DFT results

With DFT (r2SCAN), we obtain for BaZn3V2O8(OH)2 (R-3m) a ratio of bulk to shear moduli (K/G) of 2.63, a longitudinal sound velocity of 5.73 km s⁻¹, a transverse elastic wave velocity v_t of 2.88 km s⁻¹, a Debye sound velocity v_D of 3.23 km s⁻¹, a Debye temp. of 422 K and a minimum lattice thermal conductivity of 1.2 W m⁻¹ K⁻¹.
Calculations on the rubidium thallium telluride Rb3TlTe4 (#71) with r2SCAN+rVV10 yield a volume of 45.5 A^3/atom.
With DFT (r2SCAN), we obtain for the magnesium palladium arsenide MgPd5As (#123) a bare conduction-electron plasma energy E_p of 4.52 eV, an unscreened plasma energy (minimum over polarisation directions) of 4.26 eV, a −ε′/ε″ (633 nm) of 0.31, a fraction of incident sunlight absorbed by an opaque specimen of 39 %, a luminous transmittance T_lum for a 10 nm thin film of 22 % and a hyperbolic window width of 0.00 eV.
Calculations on C12H8N2O4Se (#15) with r2SCAN+rVV10 yield an average electron effective mass of 4.10 m_0.
Calculations on the Ir-Pd-Zn-Ga compound IrPdZnGa (#216) with DFT (r2SCAN) yield a free-carrier plasma frequency of 6.29 eV, a root-mean-square Fermi velocity of 7.35 ×10⁵ m/s and a bulk resistivity × electron mean free path of 10.6 ×10⁻¹⁶ Ω m².
With r2SCAN+rVV10, we obtain for GeBr3Cl (#31) an n-type DOS effective mass of 4.9 m_0, an effective conduction band density of states (300 K) of 2.7e+20 cm^-3, an energy distance from the lowest conduction band to the next of 0.00 eV, a m_h* of 2.9 m_0, an effective hole mass for density of states calculations of 4.7 m_0 and a valence-band effective DOS at 300 K of 2.6e+20 cm^-3.
With r2SCAN+U, we obtain for the francium gadolinium molybdenum oxide FrGdMo2O8 (#13) a splitting between the top valence band and the next same-spin band of 0.00 eV.
Calculations on the Fe-Pt-Zn compound Fe2Pt3Zn (#123) with r2SCAN with spin–orbit coupling yield a magnetocrystalline anisotropy energy per unit volume of 3.05 MJ/m³, a magnetocrystalline anisotropy energy of 0.80 meV per magnetic atom, a μ₀H_a of 7.6 T, a magnetic hardness parameter √(K/(μ₀M_s²)) of 1.94, an upper limit of the energy product of 203 kJ/m³ and a spin magnetization of 1.01 T.
Calculations on the holmium nickel germanide HoNiGe (#62) with DFT (r2SCAN) yield a nearest-neighbour Ni–Ge distance of 2.43 Å and a nearest-neighbour Ho–Ni distance of 2.88 Å.
Calculations on the samarium iridium phosphide SmIr2P2 (#129) with DFT (r2SCAN) yield a D(E_F) of 0.31 per eV per atom.
With r2SCAN shifted to the HSE06 gap, we obtain for Sr3RhCmO6 (R-3c) a long-wavelength refractive index of 2.09, an ion-clamped dielectric constant of 4.37, a refractive index n (λ = 589 nm) of 2.15, a birefringence Δn at long wavelengths of 0.135, a birefringence Δn at 589 nm of 0.154 and an Abbe no. of 26.
With DFT (r2SCAN), we obtain for Hf2Ni2Cu2InAl (#115) a bulk modulus B_0 of 155 GPa.